{"formula": "bare monoclinic HfO2(001)", "case": "Mo atom (bonded to 6 C) of intact adsorbed Mo(CO)6, coverage 0.95 per nm²", "xc": "HSE06 ΔSCF on r2SCAN+rVV10 geometries", "remark": "its lab check passed, but had no case like this; the surface is metastable, as it has a lower form; its calibration, in a metal, may not carry over; a bond of the surface opens; less sure for a transition metal in a compound", "Mo 3d5/2 core ionization energy (relative to the vacuum level of the surface with no adsorbate, calibrated using one experimental peak) [eV]": 233.41}
{"formula": "SiO2 (amorphous, 4.1 surface OH per nm²)", "case": "Mo atom (in Cl2Mo; bonded to 2 Cl, and to 3 O of the surface) of the adsorbed product of the step O-H* + (O)2MoCl3* → (O)3MoCl2* + HCl (earlier: MoCl5 binds at O-H and loses Cl as HCl, then the grafted group loses Cl as HCl to another O-H), coverage 0.69 per nm²", "xc": "r2SCAN ΔSCF on r2SCAN+rVV10 geometries", "remark": "its lab check passed, but had no case like this; one small patch, and a learned potential made the glass; the surface is metastable, as it has a lower form; its calibration, in a metal, may not carry over; the product may have lower forms; about the mean of a spin-split line; functionals disagree widely; less sure for a transition metal in a compound", "Mo 3d5/2 core ionization energy (relative to the vacuum level of the surface with no adsorbate, calibrated using one experimental peak) [eV]": 238.43}
{"formula": "amorphous SiO2 film with Mo(110) top and bottom electrodes and 1.8 × 10¹⁴ cm⁻² of extra oxygen", "case": "Mo atom (bonded to 1 N at 2.14 Å, 8 Mo at 2.58 to 3.19 Å and 1 Si at 2.58 Å; bonded to the added N; in the electrode's outer plane) at N on O's site (1.5 Å outside the electrode's outer plane) in a stack", "xc": "LAK ΔSCF on r2SCAN geometries", "remark": "atoms' shifts narrowly missed their lab check; one small model of the interface; the stack has a lower, rebuilt form", "Mo 3d5/2 core-electron binding energy (CEBE) from the Fermi level, with one-line calibration to experiment [eV]": 227.89, "ΔBE of Mo 3d (reference: mean line inside the electrode, defect absent) [eV]": -0.23}
{"formula": "Mo(110) surface with a 1/2 ML (2×1) oxygen overlayer in threefold sites", "case": "surface Mo atom (bonded to O and 10 Mo, and to F and Cl of the adsorbate; 1.1 Å below the adsorbate-free surface's top heavy atom; one of 2 alike) beside reacted ClF3 (split into Cl (on Mo) and 3 × F (on Mo)), coverage 0.89 per nm²", "xc": "PBEsol ΔSCF on r2SCAN+rVV10 geometries", "remark": "its lab check passed, but had no case like this; other products may be lower", "EB(Mo 3d5/2) (EF = 0, calibrated to one experimental line) [eV]": 228.30, "Mo 3d5/2 core-level shift with respect to the substrate line [eV]": 0.40}